With r2SCAN+rVV10, we obtain for vanadium chromium phosphide (VCrP) [#62] a volume of 12.2 Å³/atom. With r2SCAN+rVV10, we obtain for Co2NS4 [#29] a volume of 14.4 Å³/atom.